When an O atom (bonded to 1 In, 1 Ga and 1 Zn; 2.70 Å from the defect) at an O vacancy holding one H (charge +1; as H on metal; the missing O was bonded to 2 Ga and 1 Zn; nearest metals Ga at 1.8 Å, Zn at 1.9 Å, Ga at 2.6 Å, Ga at 2.7 Å and Ga at 3.7 Å) in amorphous mixed oxide of indium, gallium and zinc in the atomic proportions 2:1:1 is calculated with LAK on r²SCAN geometries (remark: such values missed their lab check; a learned potential made the glass), the quadrupole coupling C_Q of ¹⁷O is 4.56 MHz.